First-principles data

crystal  space group  functional  remark  hole eff. mass (directional harmonic avg.) [mₑ]
Fe3AlInSi3  P-1  DFT (r2SCAN)  doubtful: the gap is so narrow that the bands may be inverted  0.583